First-principles data

MACE-MPA-0 (machine-learned potential) predicts that VSi (Pnma) (remark: doubtful: it relaxed to a cell whose proportions differ from the given one's by over 8%) has an energy relative to the Cmmm structure of -112.4 meV/atom.

r2SCAN gives CoCu (R-3m) (remark: doubtful: it includes the strain energy of another functional's geometry) an energy relative to the Cmmm structure of -40.31 meV/atom.

PBEsol+D3 gives CdIn (Pm-3m) (remark: doubtful: it includes the strain energy of another functional's geometry) an energy relative to the Cmmm structure of 31.80 meV/atom.

PW91 predicts that Mg3ZnO4 (P4/mmm) (remark: doubtful: it includes the strain energy of another functional's geometry) has an energy relative to the Cmmm structure of 1.17 meV/atom.

r2SCAN gives CoAg (R-3m) (remark: doubtful: it includes the strain energy of another functional's geometry) an energy relative to the Cmmm structure of -32.16 meV/atom.

LDA gives ZrSi (Pm-3m) (remark: doubtful: it includes the strain energy of another functional's geometry) an energy relative to the Cmmm structure of 217.1 meV/atom.

MEAM (force field) gives B2 CoFe (Pm-3m) an energy relative to the Cmmm structure of -40.33 meV/atom.

PBEsol gives TiSi (F-43m) an energy relative to the Cmmm structure of 1298 meV/atom.

rSCAN gives NbW (Pm-3m) (remark: doubtful: it includes the strain energy of another functional's geometry) an energy relative to the Cmmm structure of 6.16 meV/atom.

WC predicts that VW (Pm-3m) (remark: doubtful: it includes the strain energy of another functional's geometry) has an energy relative to the Cmmm structure of -18.24 meV/atom.

WC predicts that RuFe (R-3m) (remark: not the ground state; doubtful: it includes the strain energy of another functional's geometry) has an energy relative to the Cmmm structure of -130.9 meV/atom.